formula  symmetry  theory  E_mix (ref. Mg5SSe4 and Mg5STe4, both Imm2) [meV per atom]
monoclinic Mg5STe2Se2  Cm, monoclinic  HSE06  10.40